Computed values

Ti2NiCu in P4/nmm by DFT-PBEsol => calculated bandgap energy 0.00 eV
LiSbS3 in R3c by DFT-PBE => calculated bandgap energy 0.56 eV